Computed values

| Formula | Symmetry | System | Functional | Remark | me* [m_0] |
|---|---|---|---|---|---|
| Cs3NbO8 | I-42m | on the lattice of Rb3NbO8 | r2SCAN | - | 2.03 |
| BeAs2 | C2/c | at 4 GPa | HSE06 | doubtful | 0.37 |
| LiAgIn2Se4 | I-4 | under biaxial strain of +2% in the (100) plane, other dimensions fixed | r2SCAN | - | 0.15 |
| KP3O8 | C2/m | - | LDA | - | 0.99 |